First-principles data

When InLiRb2Cl6 [R-3m] is calculated with GGA-PBEsol, the E_f is -1.68 eV per atom.